According to transition-state theory on r²SCAN+rVV10 (no better than guessing on published processes), the initial uptake of tricarbonyl(trimethylenemethane)ruthenium after the inhibitor acetylacetone (enol) (100 Pa; a layer with a one-molecule gap in each cell wherever it stays) on bare Ru(0001) surface relative to the β-Si3N4(0001) surface with OH and NH densities of 6.0 and 6.0 nm⁻² (gas-phase precursor at a pressure of 10 Pa) (remark: this method missed its lab check on sticking probabilities; first steps on ideal surfaces, not a film's selectivity; the slab has a lower form; this approach missed its lab check on selectivity; uptake on Ru(0001) is rough; uptake on hydroxylated Si3N4 may be too low) has a log10 of the uptake rate ratio, Ru(0001) versus hydroxyl-terminated Si3N4, 150 °C of 14.7 and a log10 of the uptake rate ratio, Ru(0001) versus hydroxyl-terminated Si3N4, 250 °C of 13.7.